{"compound": "Ga on Hf's site near the interface of amorphous HfO2 on amorphous InGa3Zn2O8", "system": "1.5 Å into the amorphous HfO2 from interface 2, at a site bonded to 6 O", "method": "HISS", "remark": "one site in one model; includes a wider rearrangement of the stack; involves a charge at which the stack's own anions bond to each other; the same calculation in HSE06 missed its lab check", "effective correlation energy U (charge 0) [eV]": -0.14}
{"compound": "interstitial H near the interface of pseudomorphic Al0.5Ga0.5N on GaN(0001)", "system": "6.3 Å into the Al0.5Ga0.5N from interface 1, the Ga face, (0001), of GaN against Al0.5Ga0.5N, bonded to 1 Ga + 1 N at charge +1, bonded to 1 Al + 2 Ga at charge -1", "method": "HSE06", "remark": "one site in one model; the H stays a proton, with its electrons on the stack's own atoms; its depth differs with its charge; this method missed its lab check", "effective correlation energy U (charge 0) [eV]": -1.78}
{"compound": "Ga-site vacancy close to the interface of Si₃N₄ on the polar Al₀.₂₅Ga₀.₇₅N faces", "system": "Al₀.₂₅Ga₀.₇₅N (000-1) N-face against Si₃N₄, interface 2, 3.9 Å into Al₀.₂₅Ga₀.₇₅N, site bonded to 4 N", "method": "TASK", "remark": "one site in one model; a nearby site is lower; a lower state of another sort isn't counted; the defect moves or rebonds away from this site; the same calculation in HSE06 missed its lab check", "effective correlation energy U (charge -1) [eV]": 0.23}
{"compound": "interstitial C near the nitrided SiO₂/4H-SiC(11-20) interface", "system": "2.3 Å into the 4H-SiC from interface 2, bonded to 1 C + 1 N + 1 Si at charge +2, bonded to 4 Si at charge -1", "method": "HSE06", "remark": "one site in one model; the defect moves or rebonds away from this site; its depth differs with its charge; this method missed its lab check", "effective correlation energy U (charge +1) [eV]": 1.33, "effective correlation energy U (charge 0) [eV]": 1.96}
{"compound": "O vacancy near the interface of amorphous Al₂O₃ on single-layer WSe₂", "system": "interface 1, depth 1.7 Å into a-Al₂O₃, 3 aluminum neighbors", "method": "r2SCAN+rVV10", "remark": "one site in one model; not converged with the cell's size; a lower structure may be missing; the same calculation in HSE06 missed its lab check", "effective correlation energy U (charge +1) [eV]": -0.11}
{"compound": "Si₃N₄/Si(111) interface with a nearby nitrogen vacancy", "system": "interface 1, depth 3.2 Å into a-Si₃N₄, 3 silicon neighbors", "method": "r2SCAN", "remark": "one site in one model; the same calculation in HSE06 missed its lab check", "effective correlation energy U (charge 0) [eV]": 0.62}
{"compound": "an O vacancy near the interface of nitrided SiO2 on Si(001)", "system": "0.9 Å into the Si from interface 1, at a site bonded to 2 Si", "method": "HISS", "remark": "one site in one model; the same calculation in HSE06 missed its lab check", "effective correlation energy U (charge -1) [eV]": -1.40}
{"compound": "N_O near the a-SiO₂/a-InGaZnO₄ interface", "system": "interface 1, depth 5.5 Å into a-SiO₂, 2 silicon neighbors", "method": "r2SCAN", "remark": "one site in one model; the same calculation in HSE06 missed its lab check", "effective correlation energy U (charge 0) [eV]": 1.93}
{"compound": "single oxygen vacancy near the interface between (100)-oriented orthorhombic HfO₂ and the amorphous Al₂O₃ beneath it", "system": "2.8 Å deep on the o-HfO₂ side of interface 2, site bound to 4 Hf", "method": "r2SCAN", "remark": "one site in one model; a nearby site is lower; a lower state of another sort isn't counted; the same calculation in HSE06 missed its lab check", "effective correlation energy U (charge +1) [eV]": -0.03}
{"compound": "near-interface V_Si for HfO₂/SiO₂ on Si₀.₇₅Ge₀.₂₅(001) with the in-plane lattice constant of Si", "system": "7.3 Å from interface 4 toward the Si₀.₇₅Ge₀.₂₅ bulk, bottom (001) Si₀.₇₅Ge₀.₂₅/SiO₂ boundary, bonds to 1 Ge + 3 Si", "method": "r2SCAN", "remark": "one site in one model; a nearby site is lower; a lower state of another sort isn't counted; includes a wider rearrangement of the stack; the carrier is trapped on other atoms nearby; not converged with the cell's size; the same calculation in HSE06 missed its lab check", "effective correlation energy U (charge 0) [eV]": 0.25}
{"compound": "C on Hf's site near the interface of monoclinic HfO2(001) on amorphous SiO2", "system": "0.4 Å into monoclinic HfO₂ from interface 2, site bonded to 7 O", "method": "r2SCAN", "remark": "one site in one model; includes a wider rearrangement of the stack; its depth differs with its charge; the same calculation in HSE06 missed its lab check", "effective correlation energy U (charge -1) [eV]": -1.93}
{"compound": "interstitial hydrogen near the interface between amorphous La₂O₃ and the underlying amorphous SiO₂", "system": "amorphous SiO₂ layer, 4.2 Å away from interface 1, bonded to 1 oxygen when the charge is +1 and to 1 silicon when it is -1", "method": "TASK", "remark": "one site in one model; not converged with the cell's size; its depth differs with its charge; the same calculation in HSE06 missed its lab check", "effective correlation energy U (charge 0) [eV]": -1.82}
{"compound": "interstitial H near the interface of amorphous Al2O3 on ZnO(11-20)", "system": "amorphous Al₂O₃ layer, 1.8 Å away from interface 1, bonded to 1 oxygen when the charge is +1 and to 1 aluminum when it is -1", "method": "TASK", "remark": "one site in one model; not converged with the cell's size; the same calculation in HSE06 missed its lab check", "effective correlation energy U (charge 0) [eV]": -4.22}
{"compound": "regular O atom (as a self-trapping site) near the interface of amorphous HfO2 on amorphous InGaZn4O7", "system": "interface 1, depth 3.7 Å into a-HfO₂, 2 hafnium neighbors", "method": "HSE06", "remark": "one site in one model; this method missed its lab check", "effective correlation energy U (charge +1) [eV]": -0.07}
{"compound": "an O vacancy near the interface of Si4O5N2 on Si(001)", "system": "4.8 Å into the amorphous Si4O5N2 from interface 2, at a site bonded to 2 Si", "method": "HSE06", "remark": "one site in one model; the carrier is trapped on other atoms nearby; its rebonding leaves an atom further out short of a bond; not converged with the cell's size; this method missed its lab check", "effective correlation energy U (charge +1) [eV]": -0.94}
{"compound": "an O vacancy near the interface of amorphous Al2O3 on SnO(001)", "system": "4.9 Å into the amorphous Al2O3 from interface 2, at a site bonded to 3 Al", "method": "HISS", "remark": "one site in one model; a lower structure may be missing; the same calculation in HSE06 missed its lab check", "effective correlation energy U (charge +1) [eV]": -1.08}
{"compound": "Ni on Si's site near the interface of pseudomorphic Si0.75Ge0.25 on Si(001)", "system": "1.9 Å into the Si from interface 1, at a site bonded to 4 Si", "method": "TASK", "remark": "one site in one model", "effective correlation energy U (charge +1) [eV]": 0.14, "effective correlation energy U (charge 0) [eV]": 0.48, "effective correlation energy U (charge -1) [eV]": 0.42}
{"compound": "Ga_Si substitutional defect near the SiO₂/Al₀.₂₅Ga₀.₇₅N interface, polar-face model", "system": "6.0 Å into a-SiO₂ from interface 1, where SiO₂ meets the metal-polar (0001) face of Al₀.₂₅Ga₀.₇₅N, site with 4 bonds to O", "method": "HISS", "remark": "one site in one model; includes a wider rearrangement of the stack; involves a charge at which the stack's own anions bond to each other; the same calculation in HSE06 missed its lab check", "effective correlation energy U (charge 0) [eV]": 0.28}
{"compound": "interstitial O near the interface of HfO2 on Si(001)", "system": "0.6 Å into the Si from interface 2, the lower (001) face of Si against HfO2, bonded to 2 Si at charge +2, bonded to 2 Si at charge 0", "method": "TASK", "remark": "one site in one model; the same calculation in HSE06 missed its lab check", "effective correlation energy U (charge +1) [eV]": -1.54}
{"compound": "an N vacancy near the interface of Si3N4 on GaN(1-100)", "system": "0.5 Å into the GaN from interface 2, at a site bonded to 3 Ga + 1 Si", "method": "HSE06", "remark": "one site in one model; includes a wider rearrangement of the stack; not converged with the cell's size; this method missed its lab check", "effective correlation energy U (charge +1) [eV]": 1.39}
{"compound": "interstitial O in amorphous In-Ga-Zn oxide (In:Ga:Zn = 5:1:3)", "system": "at a site where it rests at charge 0 as a peroxide ion, with O bonded to Zn at 2.03 Å, In at 2.18 Å, In at 2.65 Å, and O bonded to In at 2.10 Å, In at 2.16 Å", "method": "HISS", "remark": "a learned potential made the glass; not checked against measurements, and a related check on crystals missed; a single hole may be bound too weakly; one site in one model", "effective correlation energy U [eV]": -0.44}
{"compound": "interstitial oxygen near the interface between amorphous HfO₂ and the underlying amorphous In₂O₃", "system": "d = 6.8 Å from interface 1 into a-In₂O₃, first shell: 1 In / 2 O (charge +2), 4 In (charge -2)", "method": "HISS", "remark": "one site in one model; includes a wider rearrangement of the stack; the defect moves or rebonds away from this site; not converged with the cell's size; its depth differs with its charge; the same calculation in HSE06 missed its lab check", "effective correlation energy U (charge 0) [eV]": 1.94, "effective correlation energy U (charge -1) [eV]": -1.69}
{"compound": "a Si vacancy near the interface of Si2N2O on Si(001)", "system": "0.9 Å into the Si from interface 2, at a site bonded to 1 N + 1 O + 2 Si", "method": "HISS", "remark": "one site in one model; includes a wider rearrangement of the stack; the carrier is trapped on other atoms nearby; a broken-symmetry spin state; the same calculation in HSE06 missed its lab check", "effective correlation energy U (charge -1) [eV]": 0.62}